According to transition-state theory on RPBE with r2SCAN+rVV10's prefactor, a single V atom adsorbed on Cu(110) (remark: the same calculation in r2SCAN+rVV10 missed its lab check on barriers; the adatom is metastable, as it's lower once it enters or rearranges the surface; the prefactor is assumed, and may be tenfold off) has a rate per path of the adatom exchange mechanism with a surface-layer atom at 25 °C of 7.3e+08 s⁻¹, a rate per path of the adatom exchange mechanism with a surface-layer atom at 100 °C of 3.7e+09 s⁻¹, a rate per path of the adatom exchange mechanism with a surface-layer atom at 250 °C of 2.3e+10 s⁻¹ and a rate per path of the adatom exchange mechanism with a surface-layer atom at 400 °C of 6.5e+10 s⁻¹.